Calculated properties

Q: What does r2SCAN meta-GGA give for Bi substituting for As (site 1 of 4) in Ga3AlAs4 in P3m1 (1 in 16)?
A: The lattice constant a is 4.029 Å, the lattice constant c is 13.26 Å, the mean distance from the doped site to its 4 nearest neighbours is 2.628 Å and the change in volume per atom is 2.179 %.

Task: estimate the r2SCAN meta-GGA result for Hg3Zn5S6Se2 in #156.
Answer: lattice constant a 3.957 Å and lattice constant c 26.61 Å